Formula & Symmetry & System & Theory & Remark & Result \\
\hline
TiSi2 & Fddd & randomly placed S atoms on Si sites, 6.2 per 100 lattice sites, or 9% of the Si sites, atoms at rest, averaged over directions & r2SCAN + Kubo-Greenwood on PBEsol geometries & over 15% unsure, as the sampled cells differ; the extrapolation to zero broadening is over 20% unsure & residual resistivity 40.8 μΩ cm; residual resistivity per defect concentration 6.6 μΩ cm per % of sites \\
orthorhombic NiSi (nickel monosilicide) & Pnma & Mg randomly substituted for Si, 6.2 per 100 lattice sites, or 12% of the Si sites, atoms at rest, averaged over directions & PBEsol + Kubo-Greenwood & a cell changed shape, which a film might not allow & residual resistivity 50.5 μΩ cm; residual resistivity per defect concentration 8.1 μΩ cm per % of sites \\
structurally amorphous Ta$_{60}$Al$_{15}$N$_{25}$ & - & melt-quenched, atoms at rest & PBEsol + Kubo-Greenwood & the same calculation in r2SCAN missed its lab check on glasses; a learned potential made the glass & residual resistivity 201 μΩ cm \\
cubic Cr$_{3}$Si (trichromium silicide) & Pm$\bar{3}$n & Si randomly substituted for Cr, 6.2 per 100 lattice sites, or 8% of the Cr sites, begun with parallel moments, atoms at rest, averaged over directions, two spin channels in parallel & r2SCAN + Kubo-Greenwood on PBEsol geometries & spin mixing could raise it; some moments ended antiparallel, which may not be the lowest order; this functional tends to overestimate metals' moments & residual resistivity 76.7 μΩ cm; residual resistivity per defect concentration 12 μΩ cm per % of sites \\
cubic W (wolfram) & Im$\bar{3}$m & Br randomly substituted for W, 3.0 per 100 lattice sites, atoms at rest, averaged over directions & r2SCAN + Kubo-Greenwood on PBEsol geometries & spin-orbit coupling, which is left out, would probably raise it & residual resistivity 36.1 μΩ cm; residual resistivity per defect concentration 12 μΩ cm per % of sites \\
cubic CoSi (cobalt monosilicide) & P2$_{1}$3 & random distribution of interstitial nitrogen, 6.2 per 100 lattice sites, begun with parallel moments, atoms at rest, averaged over directions, two spin channels in parallel & r2SCAN + Kubo-Greenwood on PBEsol geometries & not checked against measurements; spin mixing could raise it; unreliable and perhaps mostly an artifact, as the method gives even the perfect crystal a sizable resistivity; the host has few or slow carriers, so it may be off severalfold; some moments ended antiparallel, which may not be the lowest order; this functional tends to overestimate metals' moments & residual resistivity 461 μΩ cm; residual resistivity per defect concentration 74 μΩ cm per % of sites \\
NiAl & Pm-3m & randomly placed In atoms on Al sites, 25.0 per 100 lattice sites, or 50% of the Al sites, atoms at rest, averaged over directions & r2SCAN + Kubo-Greenwood on PBEsol geometries & over 15% unsure, as the sampled cells differ; the extrapolation to zero broadening is over 20% unsure & residual resistivity 7.2 μΩ cm; residual resistivity per defect concentration 0.29 μΩ cm per % of sites \\
hexagonal Ru (elemental ruthenium) & P6$_{3}$/mmc & Pd randomly substituted for Ru, 12.0 per 100 lattice sites, atoms at rest, averaged over directions & r2SCAN + Kubo-Greenwood on PBEsol geometries & - & residual resistivity 23.0 μΩ cm; residual resistivity per defect concentration 1.9 μΩ cm per % of sites \\
cubic Rh (elemental rhodium) & Fm$\bar{3}$m & Ru randomly substituted for Rh, 12.0 per 100 lattice sites, atoms at rest, averaged over directions & r2SCAN + Kubo-Greenwood on PBEsol geometries & - & residual resistivity 5.3 μΩ cm; residual resistivity per defect concentration 0.44 μΩ cm per % of sites \\
cubic Ir (iridium) & Fm$\bar{3}$m & Zn randomly substituted for Ir, 2.9 per 100 lattice sites, atoms at rest, averaged over directions & LDA + Kubo-Greenwood on PBEsol geometries & - & residual resistivity 11.2 μΩ cm; residual resistivity per defect concentration 3.9 μΩ cm per % of sites \\
ZrN & Fm-3m & randomly placed W atoms on Zr sites, 12.0 per 100 lattice sites, or 24% of the Zr sites, atoms at rest, averaged over directions & PBEsol + Kubo-Greenwood & - & residual resistivity 98.8 μΩ cm; residual resistivity per defect concentration 8.2 μΩ cm per % of sites \\
cubic Mo (molybdenum) & Im$\bar{3}$m & Zr randomly substituted for Mo, 3.0 per 100 lattice sites, atoms at rest, averaged over directions & PBEsol + Kubo-Greenwood & - & residual resistivity 3.8 μΩ cm; residual resistivity per defect concentration 1.3 μΩ cm per % of sites \\